First-principles data

scandium ruthenium germanide ScRuGe2 in #55 | DFT-r2SCAN | Ge 4p orbital occupancy per atom: 2.8 | Ge 4p-band center vs. E_F (occupied states): -3.47 eV
CsKZnI4 in P21/m | r2SCAN+rVV10 | ΔE_f: -1.3 eV atom⁻¹
GeLaPt2Si in #129 | DFT-r2SCAN | Ge 4s orbital occupancy per atom: 1.4 | Ge 4s-band center vs. E_F (occupied states): -8.95 eV | Ge 4p orbital occupancy per atom: 2.7 | Ge 4p-band center vs. E_F (occupied states): -3.77 eV | Si 3p orbital occupancy per atom: 2.8 | Si 3p-band center vs. E_F (occupied states): -4.00 eV
intermetallic Zr3Ni2In3 in #189 | DFT-r2SCAN | ρ × λ (worst axis): 28.3 ×10⁻¹⁶ Ω m²